Fe3Pd3Pt2 (space group P-4m2), +4.5% biaxial strain in the (001) plane, other dimensions held
functional: DFT-r2SCAN
magnetization M: 1.43 μ_B/atom

AlFeGa4 (space group I4/mcm)
functional: WC
magnetization M: 0.08 μ_B/atom

ClOV, 2D sheet, +4.8% biaxial strain in its plane
functional: DFT-PBEsol
magnetization M: 0.67 μ_B/atom

LaSm3N4 (space group Pm-3m), -3.6% uniaxial strain along [110], other dimensions held
functional: DFT-r2SCAN
magnetization M: 1.88 μ_B/atom